Calculated properties

r2SCAN+rVV10 predicts that CuScTe2 in C2/m, monoclinic has a bulk-to-shear modulus ratio of 1.78, a longitudinal acoustic velocity of 3.81 km s⁻¹, a transverse speed of sound of 2.16 km s⁻¹, a mean sound velocity vm of 2.40 km s⁻¹, a characteristic Debye temperature Θ of 245 K and a minimum lattice thermal conductivity κ_min of 0.53 W/mK.
r²SCAN predicts that Ba3Ag4In4 in Immm, orthorhombic (remark: metallic, and in good metals electrons carry most of the heat) has a bulk-to-shear modulus ratio of 3.15, a longitudinal acoustic velocity of 2.93 km s⁻¹, a transverse speed of sound of 1.39 km s⁻¹, a mean sound velocity vm of 1.56 km s⁻¹, a characteristic Debye temperature Θ of 149 K and a minimum lattice thermal conductivity κ_min of 0.33 W/mK.
r²SCAN gives Cr2MnPd9 in P4/mmm, tetragonal (remark: metallic, and in good metals electrons carry most of the heat) a bulk-to-shear modulus ratio of 2.97, a longitudinal acoustic velocity of 4.82 km s⁻¹, a transverse speed of sound of 2.33 km s⁻¹, a mean sound velocity vm of 2.61 km s⁻¹, a characteristic Debye temperature Θ of 317 K and a minimum lattice thermal conductivity κ_min of 0.88 W/mK.
r2SCAN+rVV10 gives In2Se2S in C2/m a bulk-to-shear modulus ratio of 1.60, a longitudinal acoustic velocity of 2.90 km s⁻¹, a transverse speed of sound of 1.69 km s⁻¹, a mean sound velocity vm of 1.88 km s⁻¹, a characteristic Debye temperature Θ of 186 K and a minimum lattice thermal conductivity κ_min of 0.39 W/mK.
r²SCAN gives CaNb2Rh3 in P4/mmm, tetragonal (remark: metallic, and in good metals electrons carry most of the heat) a bulk-to-shear modulus ratio of 4.69, a longitudinal acoustic velocity of 3.92 km s⁻¹, a transverse speed of sound of 1.60 km s⁻¹, a mean sound velocity vm of 1.81 km s⁻¹, a characteristic Debye temperature Θ of 207 K and a minimum lattice thermal conductivity κ_min of 0.59 W/mK.
r²SCAN predicts that Er2CoSi2 in C2/m, monoclinic (remark: metallic, and in good metals electrons carry most of the heat) has a bulk-to-shear modulus ratio of 1.43, a longitudinal acoustic velocity of 5.03 km s⁻¹, a transverse speed of sound of 3.03 km s⁻¹, a mean sound velocity vm of 3.35 km s⁻¹, a characteristic Debye temperature Θ of 379 K and a minimum lattice thermal conductivity κ_min of 0.89 W/mK.
r²SCAN gives Sr2Pt4GeSi3 in P-4m2 (remark: metallic, and in good metals electrons carry most of the heat) a bulk-to-shear modulus ratio of 3.00, a longitudinal acoustic velocity of 4.26 km s⁻¹, a transverse speed of sound of 2.05 km s⁻¹, a mean sound velocity vm of 2.30 km s⁻¹, a characteristic Debye temperature Θ of 258 K and a minimum lattice thermal conductivity κ_min of 0.66 W/mK.
r²SCAN predicts that CaLa8Rh4 in C2/m, monoclinic (remark: metallic, and in good metals electrons carry most of the heat) has a bulk-to-shear modulus ratio of 2.53, a longitudinal acoustic velocity of 2.88 km s⁻¹, a transverse speed of sound of 1.46 km s⁻¹, a mean sound velocity vm of 1.64 km s⁻¹, a characteristic Debye temperature Θ of 150 K and a minimum lattice thermal conductivity κ_min of 0.31 W/mK.